Calculated properties

r²SCAN+rVV10 gives U₃Ca₂O₄Cl₁₄ (space group P1̄) a density of 3.76 g/cc and an energy of cohesion of 4.65 eV/atom.
In experiments on SnS2 (P-3m1), the cohesive energy is 3.49 eV per atom (heats of formation). In experiments on SnS2 (hexagonal, P-3m1), the density is 4.51 g/cm³. r²SCAN+rVV10 gives SnS2 (space group R-3m) a density of 4.34 g/cc, a ΔE vs. competing phases of -84 meV/atom and an energy of cohesion of 3.73 eV/atom.
DFT (r2SCAN) gives ZrScGdSrS₆ (space group Pmc2₁) a density of 4.33 g/cc, a ΔE vs. competing phases of 67 meV/atom and an energy of cohesion of 5.46 eV/atom.
r²SCAN+rVV10 gives BeCdZn2P8 (space group C2) a density of 3.55 g/cc, a ΔE vs. competing phases of 29 meV/atom and an energy of cohesion of 3.35 eV/atom.
r²SCAN+rVV10 predicts that Ta₂Ca₂O₇ (space group Fd3̄m) has a density of 6.54 g/cc, a ΔE vs. competing phases of 16 meV/atom and an energy of cohesion of 7.09 eV/atom.
DFT (r2SCAN) gives Ga₃IrNi₂ (space group Cmmm) a density of 9.57 g/cc, a ΔE vs. competing phases of 6 meV/atom, an energy of cohesion of 4.57 eV/atom and a N(E_F) of 0.32 per eV per atom.
r²SCAN+D4 gives LaC₇ (space group C2/m) a density of 4.17 g/cc, a ΔE vs. competing phases of 10 meV/atom and a N(E_F) of 0.22 per eV per atom.
DFT (r2SCAN) predicts that Zr10ON10 (space group P1) has a density of 6.78 g/cc, a ΔE vs. competing phases of 58 meV/atom, an energy of cohesion of 7.13 eV/atom and a N(E_F) of 0.24 per eV per atom.
DFT-PBEsol gives Hf₈BC₃N₄ (space group R3̄m) a density of 13.23 g/cc, a ΔE vs. competing phases of 40 meV/atom and a N(E_F) of 0.22 per eV per atom.
DFT (r2SCAN) gives IrFe₃Sc₂ (space group R3̄m) a density of 8.14 g/cc, a ΔE vs. competing phases of -21 meV/atom, an energy of cohesion of 5.33 eV/atom and a N(E_F) of 0.38 per eV per atom.
DFT (r2SCAN) gives TaRuO₄ (space group I4₁md) a density of 8.54 g/cc, a ΔE vs. competing phases of 33 meV/atom, an energy of cohesion of 6.49 eV/atom and a N(E_F) of 0.08 per eV per atom.
DFT (r2SCAN) gives GdAgCd10O8S4 (space group P1) a density of 6.74 g/cc, a ΔE vs. competing phases of 162 meV/atom and an energy of cohesion of 3.34 eV/atom.